Computed values

With a learned potential, at 300 K with vibrations, on a structure that the potential relaxed and DFT didn't, we obtain for Zr5Ge3B (P63/mcm) a vibrationally corrected equilibrium volume at 300 K (machine learning interatomic potential) of 17.80 Å^3/atom.
With a learned potential, at 300 K with vibrations, on a structure that the potential relaxed and DFT didn't, we obtain for lanthanum beryllium carbide (LaBeC5) (No. 38) a vibrationally corrected equilibrium volume at 300 K (machine learning interatomic potential) of 11.50 Å^3/atom.
Calculations on LiLuMg2Si2 (P-3m1) with a learned potential, at 300 K with vibrations, on a structure that the potential relaxed and DFT didn't yield a vibrationally corrected equilibrium volume at 300 K (machine learning interatomic potential) of 18.94 Å^3/atom.
Calculations on scandium molybdenum tin silicide (Sc3Mo2Sn3Si) (No. 193) with a learned potential, at 300 K with vibrations, on a structure that the potential relaxed and DFT didn't yield a vibrationally corrected equilibrium volume at 300 K (machine learning interatomic potential) of 18.94 Å^3/atom.
Calculations on cobalt nickel arsenide (CoNiAs2) (No. 58) with a learned potential, at 300 K with vibrations, on a structure that the potential relaxed and DFT didn't yield a vibrationally corrected equilibrium volume at 300 K (machine learning interatomic potential) of 13.86 Å^3/atom.
Calculations on intermetallic LuNi2In (No. 225) with a learned potential, at 300 K with vibrations, on a structure that the potential relaxed and DFT didn't yield a vibrationally corrected equilibrium volume at 300 K (machine learning interatomic potential) of 16.28 Å^3/atom.
With a learned potential, at 300 K with vibrations, on a structure that the potential relaxed and DFT didn't, we obtain for Ca2La2Sb3 (I213) a vibrationally corrected equilibrium volume at 300 K (machine learning interatomic potential) of 31.63 Å^3/atom.
With a learned potential, at 300 K with vibrations, on a structure that the potential relaxed and DFT didn't, we obtain for intermetallic Na2TbTlPb4 (No. 123) a vibrationally corrected equilibrium volume at 300 K (machine learning interatomic potential) of 27.53 Å^3/atom.
With a learned potential, at 300 K with vibrations, on a structure that the potential relaxed and DFT didn't, we obtain for Y3TiBi5 (P63/mcm) a vibrationally corrected equilibrium volume at 300 K (machine learning interatomic potential) of 27.02 Å^3/atom.
With a learned potential, at 300 K with vibrations, on a structure that the potential relaxed and DFT didn't, we obtain for intermetallic CaEr2Hg6 (No. 191) a vibrationally corrected equilibrium volume at 300 K (machine learning interatomic potential) of 23.39 Å^3/atom.